We ran r2SCAN+SOC on rhombohedral La2PtAl in R3m, rhombohedral and found that its D(E) averaged from about 0.4 eV below to about 0.4 eV above EF is 0.709 states/eV per atom.

When a (110)-oriented surface of tetragonal Y4HfN5 in I4/m, tetragonal (slab thickness = 10.7 Å) is calculated with PET-OMAD-S (machine-learned potential), the surface energy is 1.7 J/m².

We ran rev-vdW-DF2 on a Ba atom occupying a Sr lattice site (site 2 of 2) in trigonal Sr3ScTa2O9 in P-3m1, trigonal (1 in every 6 substituted) and found that its D(E) averaged from about 0.4 eV below to about 0.4 eV above EF is 0.185 states/eV per atom.

When a Se atom occupying a N lattice site (site 2 of 2) in orthorhombic BeSiN2 in Pna21, orthorhombic (1 in every 32 substituted) is calculated with HLE16, the total magnetization of the cell is 0.998 Bohr magnetons and the maximum site-projected spin moment is 0.197 Bohr magnetons.

When a (11-20)-oriented surface of rhombohedral Sc2SiSe in R-3m, rhombohedral (slab thickness = 11.3 Å) is calculated with DFT-r2SCAN, the mean nearest-neighbour distance is 2.658 Å, the z_max − z_min of the slab's atomic positions is 9.894 Å and the shortest interatomic contact is 2.558 Å.

We ran DFT-HSE06 on orthorhombic CsRbTe3 in Cmc21, orthorhombic and found that its me* is 0.40 mₑ.

When a (110)-oriented surface of tetragonal CdF2 in P42/mnm, tetragonal (slab thickness = 10.8 Å) is calculated with DFT-HSE06, the E_vac − E_CBM is 4.8 eV. As measured, CdF2 (fluorite, Fm-3m) has an electron affinity of 4 eV (single crystal, photoemission yield).

When tetragonal AuInSn in P42/mmc, tetragonal is calculated with v2-sregTM, the D(E) averaged from about 0.4 eV below to about 0.4 eV above EF is 0.344 states/eV per atom.

When a (11-20)-oriented surface of hexagonal KZnSb in P-6m2, hexagonal (slab thickness = 11.2 Å) is calculated with HSEsol, the valence band maximum below the vacuum level is 4.0 eV.

When Zn2SnSiP4 in C2 is calculated with rSCAN, the me* is 0.42 mₑ.

When a (10-10)-oriented surface of hexagonal Mg2MnNi3 in P63/mmc, hexagonal (slab thickness = 4.2 Å) is calculated with DFT-PBEsol, the D(E) averaged from about 0.2 eV below to about 0.2 eV above EF is 0.808 states/eV per atom, the spin polarization near the Fermi level is -26.63 % and the maximum site-projected spin moment is 3.062 Bohr magnetons.

We ran DFT-PBEsol on the neutral Fe vacancy in cubic LiTl2FeF6 in Fm-3m, cubic (40-atom supercell, referenced to the pure elements) and found that its formation energy E_f is 5.2 eV.

We ran DFT-HSE06 on a (110)-oriented surface of tetragonal La3Cu in P4/mmm, tetragonal (slab thickness = 5.1 Å) and found that its work function is 2.8 eV.

We ran MS-B86bl on trigonal Pt2Ni3Sn4 in P3m1, trigonal and found that its D(E) averaged from about 0.4 eV below to about 0.4 eV above EF is 0.434 states/eV per atom.

When the neutral Cu vacancy in tetragonal PtCu2Al in P4/mmm, tetragonal (32-atom supercell, referenced to the pure elements) is calculated with PET-OMAD-S (machine-learned potential), the formation energy E_f is 1.0 eV.

When a neutral Y vacancy (site 2 of 2) in Y3RhPd2In2Sn in Cm (27-atom cell) is calculated with DFT (LDA), the D(E) averaged from about 0.4 eV below to about 0.4 eV above EF is 0.661 states/eV per atom.